## CoNiCu2Al6 [P3m1, #156]
DFT-PBEsol results
calculated band gap: 0.00 eV

## AlN(11-20) surface, 9.3 Å film
DFT-HSE06 results
calculated band gap: 4.23 eV
observed: bulk AlN (2H, P63mc): band gap 6.2 eV (300 K)